Calculated properties

rev-vdW-DF2 predicts that adsorbed NH2 on Rh(111) has a shortest bond from adsorbate N to surface Rh of 2.06 Å and a N-H bond length within the adsorbate of 1.02 Å.